First-principles data

Within rev-vdW-DF2, Cu(dmap)2 adsorbed on Al-terminated θ-CuAl2(001) precovered with 3.8 CH3 per nm² (1.83 nm² cell, dmap: 1-dimethylamino-2-propoxide) (remark: the surface itself rearranges; the layer rearranges into a higher form than its reference, and a lower one may exist; the search may have missed a lower arrangement of the layer) is found to have a smallest bond length between Cu of the adsorbate and Al of the surface of 2.38 angstrom, a smallest bond length between O of the adsorbate and Al of the surface of 1.81 angstrom, a smallest bond length between N of the adsorbate and Al of the surface of 2.27 angstrom, a maximum C–C bond distance in the adsorbate of 1.54 angstrom, a Cu–O bond distance in the adsorbate of 2.19 angstrom and a d_max(C-O) within the adsorbate of 1.46 angstrom.